We ran LAK on r²SCAN geometries on a metal with a share of the trapped electrons at an O vacancy holding one H (charge -1; with two electrons trapped on metals) in amorphous InGaZnO4 of low density (4.75 g/cm³) (remark: such values missed their lab check; a learned potential made the glass; some sites may ionize in a larger cell; most sites are probably less stable than at charge +1) and found that its ⁶⁷Zn QCC magnitude (C_Q), avg. of 4 sites where the metal is Zn is 27.1 MHz, its lowest absolute value of C_Q(⁶⁷Zn) across 4 Zn-occupied sites is 12.2 MHz, its maximum magnitude of the ⁶⁷Zn quadrupolar coupling constant C_Q over 4 sites where that atom is Zn is 47.6 MHz and its 1σ scatter of absolute ⁶⁷Zn C_Q values over 4 sites occupied by Zn is 17.1 MHz.

When a metal with a share of the trapped electrons at an O vacancy (charge 0) in a-InGaZnO (In:Ga:Zn = 1:3:2) is calculated with LAK on r²SCAN geometries (remark: such values missed their lab check; a learned potential made the glass), the ⁶⁷Zn QCC magnitude (C_Q), avg. of 4 sites where the metal is Zn is 24.2 MHz, the lowest absolute value of C_Q(⁶⁷Zn) across 4 Zn-occupied sites is 13.3 MHz, the maximum magnitude of the ⁶⁷Zn quadrupolar coupling constant C_Q over 4 sites where that atom is Zn is 37.2 MHz, the 1σ scatter of absolute ⁶⁷Zn C_Q values over 4 sites occupied by Zn is 10.1 MHz, the mean absolute ⁷¹Ga quadrupolar coupling constant C_Q over 23 sites where that atom is Ga is 19.5 MHz and the ⁷¹Ga QCC magnitude (C_Q), min. of 23 sites where the metal is Ga is 5.7 MHz.

When a metal with a share of the trapped electrons at an O vacancy holding one H (charge -1; with two electrons trapped on metals) in amorphous In-Ga-Zn oxide (In:Ga:Zn = 4:2:3) is calculated with LAK on r²SCAN geometries (remark: such values missed their lab check; a learned potential made the glass; most sites may ionize in a larger cell; most sites are probably less stable than at charge +1), the ⁶⁷Zn QCC magnitude (C_Q), avg. of 4 sites where the metal is Zn is 17.7 MHz, the lowest absolute value of C_Q(⁶⁷Zn) across 4 Zn-occupied sites is 13.2 MHz, the maximum magnitude of the ⁶⁷Zn quadrupolar coupling constant C_Q over 4 sites where that atom is Zn is 26.5 MHz and the 1σ scatter of absolute ⁶⁷Zn C_Q values over 4 sites occupied by Zn is 6.0 MHz.

When the nearest metal to an H on metal at interstitial H (charge -1) in Ga-Zn-O in the amorphous phase (Ga:Zn at. ratio 1:1) is calculated with r²SCAN (remark: such values missed their lab check; a learned potential made the glass; some sites include a lasting rearrangement of the glass; most sites probably have a lower form), the ⁶⁷Zn QCC magnitude (C_Q), avg. of 6 sites where the metal is Zn is 25.8 MHz, the lowest absolute value of C_Q(⁶⁷Zn) across 6 Zn-occupied sites is 18.9 MHz, the maximum magnitude of the ⁶⁷Zn quadrupolar coupling constant C_Q over 6 sites where that atom is Zn is 33.4 MHz and the 1σ scatter of absolute ⁶⁷Zn C_Q values over 6 sites occupied by Zn is 5.0 MHz.